DFT results

1. CH3N(CH2)CH2CH(CH3)O* -> CH3CH(O)CH2N(CH2)CH2* + H* on δ-Ni2Si(100) with Ni termination, in the b < a < c setting: rev-vdW-DF2 (remark: not checked against measurements) reaction energy at infinite separation of the adsorbed species 0.16 eV
2. 4-atom Au cluster on CH3-covered Si(111) with full coverage of one CH3 on each top-layer Si atom, lowest-lying isomer found, unreacted with the support: DFT (PBEsol) (remark: the same calculation in r2SCAN+rVV10 missed its lab check; may include a change of the surface itself) energy gain per atom on clustering of isolated adatoms (positive if clustering is favourable) 1.54 eV, adatom detachment energy (one atom, final state an isolated adatom) 2.58 eV, formation energy per atom relative to the bulk metal 1.71 eV, average binding energy per atom of the supported cluster, free-atom reference (positive = bound) 2.02 eV, fragmentation energy into adsorbed clusters of 2 and 2 atoms 1.30 eV
3. hydroxylated monoclinic HfO2(001), with 7.6 bridging OH per nm², reaction O-H* + ZrCp(NMe2)3 → O-Zr(C5H5)(NMe2)2* + HNMe2 (first ligand exchange), 1.06 nm² cell: r2SCAN+rVV10 (remark: not checked against measurements) adsorption energy prior to reaction, negative for binding -1.41 eV, overall reaction energy, from separated reactants to separated products -1.99 eV, energy change from the separated reactants to the separated products, at the energetically preferred site found -2.49 eV, ΔE_rxn from the separated reactants to the adsorbed products, prior to desorption -1.71 eV
4. SiH3SiHSiH3/CoSi2(111) (Si termination, CH2CHCH2 precoverage 6.3 nm⁻²), surface cell area 1.12 nm²: rev-vdW-DF2 (remark: this method missed its lab check on clean surfaces; the surface itself rearranges; an adsorbed state may be short-lived; a bond is so stretched that an adsorbate may be little more than its pieces; the search may have missed a lower arrangement of the layer; it binds differently on the clean surface) shift in adsorption energy vs. the clean surface (positive if weaker) 2.60 eV